First-principles data

Calculations on GaInAg2Te2Se2 (C2, No. 5) with Boltzmann equation in r2SCAN+rVV10 yield an off-diagonal share of the phonon thermal conductivity at room temperature (r2SCAN including dispersion interactions) of 19.36 %, a ratio of κL in the most conductive direction to that in the least conductive at room temperature (Boltzmann transport, r²SCAN) of 1.40, a r2SCAN BTE phonon thermal conductivity κph in the direction of poorest heat conduction at room temperature of 0.48 W m-1 K-1, a mean relative phonon linewidth at room temperature (dispersion-corrected r2SCAN) of 6.5 % and an orientation-averaged phonon thermal conductivity at room temperature from r²SCAN Boltzmann transport calculations of 0.57 W m-1 K-1.
With Boltzmann equation in r2SCAN+rVV10, we obtain for AlGaInSb3 (Imm2, No. 44) an off-diagonal share of the phonon thermal conductivity at room temperature (r2SCAN including dispersion interactions) of 0.27 %, a ratio of κL in the most conductive direction to that in the least conductive at room temperature (Boltzmann transport, r²SCAN) of 1.65, a r2SCAN BTE phonon thermal conductivity κph in the direction of poorest heat conduction at room temperature of 10.39 W m-1 K-1, a mean relative phonon linewidth at room temperature (dispersion-corrected r2SCAN) of 0.6 % and an orientation-averaged phonon thermal conductivity at room temperature from r²SCAN Boltzmann transport calculations of 14.76 W m-1 K-1.